Cr-Hf-Pt compound CrHfPt6 (P4/mmm, tetragonal) by DFT (PBEsol) => magnetic moment per atom 0.35 μ_B/atom
Y2Co6Al3B (P-6m2) by r2SCAN meta-GGA (remark: doubtful) => magnetic moment per atom 0.32 μ_B/atom
Co-Ag-Al compound Co6AgAl2 (Fmmm, orthorhombic) by DFT (PBEsol) => magnetic moment per atom 0.83 μ_B/atom
C10H14N4NiO10 (P-1), at 2 GPa by rVV10 => magnetic moment per atom 0.05 μ_B/atom
Cr4Fe3Ni (P-4m2) by DFT (PBEsol) => magnetic moment per atom 0.13 μ_B/atom
RuCo3Ge3Si (R3, rhombohedral) by MGGAC => magnetic moment per atom 0.38 μ_B/atom
Co6PtGe4 (P3m1), +3% biaxial strain in the (0001) plane, other dimensions held by r2SCAN meta-GGA => magnetic moment per atom 0.69 μ_B/atom
Np3Se4 (neptunium selenide) (I-43d, cubic), uniaxial strain ∥ [001]: +2.4% by DFT-LDA => magnetic moment per atom 1.85 μ_B/atom